First-principles data

r2SCAN+rVV10 run on Pd2S3 (space group Pmmn), (001) surface finished: surface energy = 0.13 J/m²